Calculated properties

KTaF6 (space group Fm-3m); r2SCAN0; calculated Eg 9.90 eV
CaAl₂Ge₂O₈ (space group No. 147); r2SCAN; electron band mass 0.44 m_0
MgBeGeSiAs₄ (space group No. 82); PBEsol; elastic stiffness c13 51.47 GPa; elastic stiffness c33 104.2 GPa; elastic stiffness c44 46.10 GPa; ν_VRH 0.275; polycrystalline longitudinal sound velocity 5.262 km s⁻¹; polycrystalline shear wave velocity 2.932 km s⁻¹
InAlSe₃ (space group No. 9); PBEsol; Debye temperature derived from elastic moduli 204.6 K